{"compound": "thorium at the Σ9 (114)[1-10] symmetric tilt grain boundary in fcc iridium", "system": "substituting on the most compressed Ir site, one solute atom per 1.25 nm²", "method": "r2SCAN", "remark": "this method missed its lab check", "solute binding energy relative to a substitutional site in bulk Ir, negative if bound [eV]": -0.48}